Hf2CP (P-3m1) was studied in DFT-PBE, where its lowest zone-center optical phonon frequency (negative if imaginary) equals 126.4 1/cm.